CdInSbTe in R3m
functional: DFT (LDA)
shear modulus (Hill average): 18.80 GPa
Young's modulus (Hill average): 50.03 GPa
elastic constant C11: 77.65 GPa
elastic constant C12: 36.20 GPa
elastic constant C13: 32.59 GPa
elastic constant C33: 85.58 GPa